DFT results

- Sn3Si4 (space group C2/m): SCAN density of states within about 0.4 eV of the Fermi level 0.037 states/eV per atom
- RbFe2Te3 (space group Cmcm), neutral vacant rubidium site, 24 atoms per supercell: TM density of states within about 0.4 eV of the Fermi level 0.547 states/eV per atom, net spin moment of the cell 0.001 μB, largest spin moment on one atom 2.442 μB
- Ti6Rh7Al16 (space group Fm-3m), Pt substituting for Rh (site 1 of 2), 1 in 7: BEEF-vdW density of states within about 0.4 eV of the Fermi level 0.514 states/eV per atom
- Ca3LaAu4 (space group Im-3m), neutral antisite lanthanum on the gold sublattice, 32 atoms per supercell: r²SCAN density of states within about 0.4 eV of the Fermi level 0.638 states/eV per atom
- Ca2Ag (space group I4/mmm), Au substituting for Ag, 1 in 9: r2SCAN+SOC density of states within about 0.4 eV of the Fermi level 0.782 states/eV per atom
- Ca3Pd4Al4 (space group I-42m), neutral vacant calcium site (site 2 of 2), 33 atoms per supercell: optB88-vdW density of states within about 0.4 eV of the Fermi level 0.481 states/eV per atom
- FeCoNiB3 (space group Pm): GGA-PBEsol density of states within about 0.4 eV of the Fermi level 0.494 states/eV per atom, spin polarisation near the Fermi level -3.80 %, largest spin moment on one atom 0.820 μB
- platinum dibismuthide (PtBi2) (space group P-3m1): HSEsol density of states within about 0.4 eV of the Fermi level 0.492 states/eV per atom
- Ag7Al (space group Fm-3m): LDA (remark: doubtful) density of states within about 0.4 eV of the Fermi level 0.258 states/eV per atom
- Ca5Hg3 (space group Fmmm), indium substituting for mercury (9-fold site), 1-in-12 replacement: BEEF-vdW density of states within about 0.4 eV of the Fermi level 0.915 states/eV per atom
- NiPS (space group Pca2_1), neutral vacant nickel site, 24 atoms per supercell: rMS-RPBEl density of states within about 0.4 eV of the Fermi level 0.446 states/eV per atom
- HfZr6Ti5Fe2Se4 (space group Cm): HSEsol density of states within about 0.4 eV of the Fermi level 0.483 states/eV per atom
- ZrTi2Mo (space group P4/mmm), vanadium substituting for titanium, 1-in-16 replacement: HSE (remark: doubtful: the cells may differ in a second way, such as a distortion that only some of them made, so their differences needn't come from the stated change) density of states within about 0.4 eV of the Fermi level 0.933 states/eV per atom
- Ti2RhPtGa2 (space group P-6m2): r²SCAN density of states within about 0.4 eV of the Fermi level 0.582 states/eV per atom
- trivanadium tetrasulfide (V3S4) (space group P6_3/m), fluorine substituting for sulfur (6-fold site), 1-in-16 replacement: HSE03 density of states within about 0.4 eV of the Fermi level 0.293 states/eV per atom
- Ti2IrGe2 (space group C2/m), zinc substituting for germanium (4-fold site), 1-in-12 replacement: optB88-vdW density of states within about 0.4 eV of the Fermi level 0.650 states/eV per atom